TcH8As4O16 (space group P-1) was studied in HSE06+D3, where its calculated band gap equals 3.40 eV.

Within G0W0 with spin-orbit coupling, Li2Cd3GeTe3Se2S (space group Cm) is found to have a calculated band gap of 1.92 eV.

InRhO3 perovskite was studied in revTPSS, where its calculated band gap equals 0.41 eV.

Pd3TeO6 (space group C2/m) was studied in HSE06, where its calculated band gap equals 1.69 eV.